With r²SCAN, we obtain for interstitial C near the interface of amorphous HfO2 on amorphous InGaZn4O7 (0.4 Å into the amorphous HfO2 from interface 2, bonded to 3 O at charge +4, bonded to 2 O + 1 Zn at charge +2) (remark: one site in one model; one charge is only metastable; not converged with the cell's size; its depth differs with its charge; the same calculation in HSE06 missed its lab check) a (+4/+3) charge transition level above the VBM of amorphous InGaZn₄O₇ of 3.11 eV and a (+4/+2) charge transition level above the VBM of amorphous InGaZn₄O₇ of 2.17 eV.

With HISS, we obtain for extra O atom at an interstitial site near the amorphous Al₂O₃/amorphous InGaZn₄O₇ interface (6.4 Å into the amorphous InGaZn4O7 from interface 2, bonded to 3 In at charge 0, bonded to 3 In at charge -2) (remark: one site in one model; a metastable level in HSE06; the glass itself may hold the carrier; the defect moves or rebonds away from this site; its depth differs with its charge; the same calculation in HSE06 missed its lab check) a (0/-1) charge transition level above the VBM of amorphous InGaZn₄O₇ of 2.90 eV.